formula	case	method	remark	result
otherwise clean InP(110) surface	reaction Ga(C2H5)2* → GaC2H5* + H* + C2H4(g) (β-hydride elimination; the group's β H atom goes to a surface In atom that is bonded to its site) at two bonded surface atoms (In-H and P-Ga(C2H5)2), 1.47 nm² surface cell	transition-state theory on r²SCAN+rVV10	not checked against measurements; the products lie above the transition state	common logarithm of the rate constant in s⁻¹ for going from the path's initial state over the barrier at 400 °C 0.9; common logarithm of the rate constant in s⁻¹ for going from the path's initial state over the barrier at 550 °C 3.2; common logarithm of the rate constant in s⁻¹ for going from the path's initial state over the barrier at 700 °C 4.7
hydroxylated monoclinic HfO2(-111), with 2.3 terminal OH and 2.3 bridging OH per nm²	reaction OH* + N2H4 → NHNH2* + H2O (surface group's replacement), 1.31 nm² cell	transition-state theory on RPBE//r²SCAN+rVV10	not checked against measurements; the barrier may be largely the molecule's release from another site	log10(k/s⁻¹) from the adsorbed state at 100 °C -0.7; log10(k/s⁻¹) from the adsorbed state at 200 °C 2.1; log10(k/s⁻¹) from the adsorbed state at 300 °C 3.9; log10(k/s⁻¹) from the adsorbed state at 400 °C 5.1